Formula & Symmetry & Case & Functional & Remark & Ionization potential (IP) [eV] \\
\hline
(102) Ba₃BPS₇ surface & Pnma & terminated by 2 S, with Ba₂S₂ beneath, from the bulk band edges & HSE06 hybrid DFT & - & 5.4 \\
(001) CsLaP₄O₁₂ surface & P2₁ & terminated by O (out of PO), with P (out of PO) and O beneath, from the bulk band edges & HSE06 hybrid DFT & - & 9.4 \\
BaMoO3(SeO3) & P21/c & (010) surface, ending in half a plane of O over O, Mo, half a plane of O and Se, from the bulk band edges & r2SCAN meta-GGA & - & 8.2 \\
TiSn2O6 & P42/mnm & (101) surface, ending in O over SnO, from the bulk band edges & r2SCAN meta-GGA & - & 7.3 \\
(001) BaCoN₃ surface & C2/m & N-terminated, with N beneath, from the bulk band edges & r2SCAN meta-GGA & - & 4.3 \\
(011) C₁₂H₈Ca₂O₆ surface & P2₁/c & terminated by HO (out of CHO), with H (out of CH), Ca, O, HO, H and O beneath, from the bulk band edges & HSE06 hybrid DFT & - & 6.2 \\
(101) CsDyMo₂O₈ surface & P2/c & O-terminated, with O and 2 O beneath, from the bulk band edges & r2SCAN meta-GGA & 4f levels left out & 7.8 \\
(011̄2) Ba₃Mn₂O₈ surface & R3̄m & O-terminated, with Ba beneath, from the bulk band edges & r²SCAN+U & - & 4.7 \\